Computed values

amorphous InGaZnO4 generated with a cooling rate of 3 K/ps, O atom (of a hydroxyl; neighbours Ga at 1.88 Å (which has 4 O), In at 2.18 Å (6 O); H at 0.997 Å; 1.0 Å from the defect) at interstitial H (charge +1; as a hydroxyl; nearest metals Ga at 2.3 Å, In at 2.5 Å, In at 2.8 Å, In at 3.1 Å and Zn at 3.2 Å), broadening = 1 eV, energy calibrated to expt. ZnO peak / r²SCAN with half a core hole (remark: not checked against measurements; a learned potential made the glass) / maximum cross-section σ_max of the 1st of 2 O K-edge absorption peaks 0.60 Mb / oxygen K-edge photoabsorption cross section at peak 2 of 2 1.77 Mb
amorphous ZrF4, reaction Zr(acac)3* + F* + Hacac(g) → Zr(acac)4* + HF(g) at a top Zr atom (originally bonded to 6 F), 1.39 nm² cell / ωB97M-V//r²SCAN+rVV10 (remark: not checked against measurements; a state may be metastable; crowded by its periodic images; one site of one small amorphous model) / ΔE_rxn for the ligand-uptake step 0.90 eV
GaN, Fe-Li pair (Fe_Ga–Li_i), charge +1, spin 5/2, about Cs symmetry, nucleus: Ga with 4 N at 1.94 to 1.95 Å, 3.19 Å from the atom with the most spin / DD-PBE0 on HSE06 geometries / ⁶⁹Ga quadrupolar coupling constant CQ -1.30 MHz / Voronoi spin population of the atom 0.010 electrons
isolated Cd atom on substrate-free 1H-WSe2 single layer with two side-by-side through-thickness Se divacancies, adsorbed state, relaxed / r²SCAN+rVV10 / Cd Bader charge 0.40 e / Hirshfeld magnetic moment of Cd 0.00 μB / N↑ − N↓ 0.0 μB / r_min(Cd–W) 2.76 Å / r_min(Cd–Se) 2.83 Å
YAl3N4 (Cm), Gd on Al's site, an ordered alloy, on the 2a site with 4 N neighbours at a mean 1.96 Å / r²SCAN with HSE06 band edges / single stable charge state of the dopant 0.00 e
the gas-phase protolysis Cu(dmap)2 + CH3OH → Cu(CH3O)(dmap) + Hdmap, Hdmap: 1-dimethylamino-2-propanol, dmap: 1-dimethylamino-2-propoxide / ωB97X-D3(BJ) / distance between the Cu and O atoms of the reacting bond in the first reactant 1.88 Å / Mayer bond order of the first reactant's reacting copper–oxygen bond 1.17 / Hirshfeld charge of Cu in the first reactant 0.57 e / length of the reacting H–O bond in the second reactant 0.96 Å / MBO(H–O) for the reacting bond in the second reactant 0.98
amorphous Ga-Zn oxide (Ga:Zn = 1:1), O atom (bonded to 2 Ga and 1 Zn; 3.94 Å from the defect) at an O vacancy holding two H (charge +2; as one H on metal and a hydroxyl; the missing O was bonded to 2 Ga and 1 Zn; nearest metals Ga at 1.7 Å, Ga at 1.9 Å, Zn at 2.3 Å, Zn at 2.7 Å and Ga at 3.4 Å) / DFT-r2SCAN (remark: such values missed their lab check; a learned potential made the glass) / C_Q (e²qQ/h) of ¹⁷O 5.85 MHz / quadrupolar asymmetry parameter ηQ 0.27
β-Si3N4(0001) with NH2 and NH coverages of 6.0 and 6.0 nm⁻², band of the symmetric N-C stretch of CH3 bonded to N (3 modes per cell) at the reacting site after the step N-H* + Hf(NMe2)4 → N-Hf(NMe2)3* + HNMe2, lateral cell size 1.5 nm² / rev-vdW-DF2 (remark: not checked against measurements; the product may have lower forms) / out-of-plane IR intensity per cell 7.8 km/mol